Calculated properties

r2SCAN+D3(BJ) run on CdIn2Se4 in I422 finished: energy of formation = -0.49 eV per atom
GAM run on Ta2V3 in Fmmm, under an applied pressure of 4 GPa finished: density of states within about 0.2 eV of the Fermi level = 1.523 states/eV per atom